According to optB88-vdW, C5 Hf2 Nb3 (space group C2/m, monoclinic) has a density of electronic states g(E) within roughly 0.4 eV on either side of the Fermi level of 0.298 states/eV per atom.